ZrTeI (P3m1) was studied in DFT-r2SCAN, where its signed spin polarisation of the current (majority +, minority −) equals 0.0 %, its lowest intraband plasma frequency over all polarization directions equals 1.67 eV, its ωp (maximum over directions) equals 4.27 eV, its ρλ product equals 19.0 10⁻¹⁶ Ω m², its ρ0λ along the optimal transport axis equals 14.0 10⁻¹⁶ Ω m² and its resistivity–mean free path product along the least favorable axis equals 67.1 10⁻¹⁶ Ω m².